Simulation summary

| Compound | Symmetry | System | Theory | Remark | Result |
|---|---|---|---|---|---|
| Ca/1H-WSe₂ monolayer with one upper-face Se monovacancy (one Ca atom, no substrate) | - | - | rev-vdW-DF2 on r²SCAN+rVV10 geometries | the same calculation in r2SCAN+rVV10 missed its lab check | binding energy (at its deepest site, against the free atom, positive if bound) 2.87 eV; energy relative to the free atom (at the transition state for passing through) 3.07 eV; energy relative to an adatom on the pristine sheet (at its deepest site) -2.23 eV; energy relative to an adatom on the pristine sheet (at the transition state for passing through) 3.72 eV |
| IGZO | No. 10 | nearest-neighbor Zn_Ga–N_O pair, cation-ordered structure, O site coordinated by 1 Ga + 3 In, average distance 2.15 Å, total magnetic moment 1 μB for q = +3 and 2 μB for q = +2, metastable configuration for q = +2 | HSE06 | it has rearranged away from the named sites; an unsure charge correction | transition level above valence band (+3/+2) 2.81 eV; transition level below conduction band (+3/+2) 0.20 eV |
| polar orthorhombic (Pca21) Hf0.5Zr0.5O2 | - | (101) film at -2% biaxial strain, one quasi-random Hf16Zr16O64 cell, uniform polarization reversal with oxygen crossing the cation planes, through Pbcm | PBEsol | not checked against measurements | switching barrier 130.6 meV per formula unit; spontaneous polarization (half the charge switched along c) 65.3 μC/cm² |
| Ge(111) surface with each topmost Ge atom bonded to one H atom | - | etch step (*Ge)3GeCl + HCl(g) → (*Ge)2GeCl2 + *GeH (HCl breaking the Ge-Ge back bond), cell area 1.25 nm² | rev-vdW-DF2//r²SCAN+rVV10 | r2SCAN+rVV10 missed its lab check on barriers | activation barrier (from the adsorbed state) 1.91 eV; transition-state energy (relative to the separated reactants) 1.67 eV; reverse barrier 1.19 eV |